[r²SCAN+rVV10] Rb2Mg3SiAs4 in C222: computed smallest direct gap = 1.69 eV
[GW (G0W0@r²SCAN)] LiAlSi2O6·H2O in P1: computed smallest direct gap = 8.81 eV, VBM quasiparticle weight Z = 0.82, spectral weight of the quasiparticle peak at the CBM = 0.88
[DFT-HSE06] vanadium oxytrifluoride in P1: computed smallest direct gap = 4.89 eV, computed band gap including spin-orbit coupling = 4.88 eV
[GW (G0W0@r²SCAN)] Sr3GaN3 in P63/m: computed smallest direct gap = 1.53 eV, VBM quasiparticle weight Z = 0.71, spectral weight of the quasiparticle peak at the CBM = 0.78, computed band gap including spin-orbit coupling = 1.43 eV, computed spin-orbit-corrected direct band-gap energy = 1.53 eV
[DFT-HSE06] KLi3Ni4F12 in Im-3: computed smallest direct gap = 6.34 eV
[DFT-HSE06] CaAgScTe3 in P21/m: computed smallest direct gap = 1.05 eV, computed band gap including spin-orbit coupling = 0.75 eV, computed spin-orbit-corrected direct band-gap energy = 0.89 eV
[DFT-HSE06] C14H10CdN6S2 in P-1: computed smallest direct gap = 2.88 eV, computed band gap including spin-orbit coupling = 2.81 eV
[DFT-r2SCAN] Tl4WO5 in I4/m: computed smallest direct gap = 2.24 eV, computed band gap including spin-orbit coupling = 1.89 eV
[DFT-HSE06] Rb2HgGeO4 in I-4: computed smallest direct gap = 3.01 eV, computed band gap including spin-orbit coupling = 2.96 eV, computed spin-orbit-corrected direct band-gap energy = 2.98 eV
[DFT-HSE06] Cs2HgGeCl6 in Fm-3m: computed smallest direct gap = 2.27 eV, computed band gap including spin-orbit coupling = 1.25 eV, computed spin-orbit-corrected direct band-gap energy = 2.27 eV
[DFT-HSE06] FeCm2SbO7 in Imma: computed smallest direct gap = 3.40 eV, computed band gap including spin-orbit coupling = 2.90 eV
[DFT-HSE06] Li2AgInCl6 in R3: computed smallest direct gap = 3.74 eV, computed band gap including spin-orbit coupling = 3.67 eV